At the MACE-MPA-0 (machine-learned potential) level, Co4RuWSi4 (space group Cmmm, orthorhombic) shows a mean atomic volume of 12.0 Å³ per atom.
According to GGA-PBEsol, TiNbIn2 (space group P4/mmm) (remark: without LO-TO splitting) has a top zone-centre optical mode of 275 cm⁻¹.
At the PET-MAD-S 1.6 (machine-learned potential) level, In2GaAsPSb (space group Cm, monoclinic) shows a compression modulus of 55 GPa.
According to GGA-PBEsol, CuAlSe2 (space group P42/m) has a heat of formation of -0.47 eV atom⁻¹.
At the r²SCAN level, MgY2Rh2 (space group Immm) shows a longest Rh–X distance (X = first-shell neighbor) of 3.223 Å.
According to LAK, Li3NbS3Te (space group R3m, rhombohedral) (remark: doubtful: it includes the strain energy of another functional's geometry) has a heat of formation of -1.23 eV atom⁻¹.
According to r²SCAN, CaCdSn2O6 (space group Imm2) (on the lattice of CaMgSn2O6) has an average nearest-neighbour interatomic distance of 2.062 Å and a ⟨dNN⟩ (Cd site, 5-fold coordination) of 2.295 Å.
According to RPA@r2SCAN, SnGeO4 (space group P-421m, tetragonal) has a heat of formation of -1.87 eV atom⁻¹.